Computed values

Zn3TeO6 (C2/c) was studied in r²SCAN, where its bandgap pressure coefficient α_P equals 39.2 meV/GPa, its calculated volume deformation potential of the band gap a_V equals -5.26 eV, its calculated logarithmic volume derivative of the minimum direct bandgap equals -4.81 eV and its bulk modulus B equals 134 GPa.
Within r²SCAN+rVV10, C16H9ClO4 (P-1) is found to have a calculated smallest valence-to-conduction band separation at the same k-point of 2.98 eV.
intermetallic La2Zn3InAl4 (P-4m2) was studied in r²SCAN, where its magnitude of C_Q(In) equals 171 MHz and its highest zero-field quadrupole resonance frequency of the In nuclei equals 28.5 MHz.
the barium uranium molybdenum oxide BaUMoO6 (C2/c) was studied in HSE, where its calculated electronic band gap equals 1.80 eV.
RbBaAsS4 (P21/m) was studied in r²SCAN+rVV10, where its second-order elastic constant C11 equals 34.0 GPa, its second-order elastic constant C12 equals 7.5 GPa, its second-order elastic constant C13 equals 12.1 GPa, its second-order elastic constant C22 equals 51.0 GPa, its second-order elastic constant C23 equals 9.8 GPa and its second-order elastic constant C33 equals 26.5 GPa.
Within r²SCAN, intermetallic Pt2CuSn4 (R-3m) is found to have a ρλ along the worst axis of 23.7 ×10⁻¹⁶ Ω m².
Cs2USb2S6 (C2/m) was studied in r²SCAN+rVV10, where its mean atomic volume equals 33.5 A^3/atom.
the sodium lanthanum plutonium sulfide Na2LaPuS4 (P2/m) was studied in r²SCAN, where its effective electron mass in the b direction equals 3.4 m_0 and its electron effective mass at 8° from the c axis equals 49 m_0.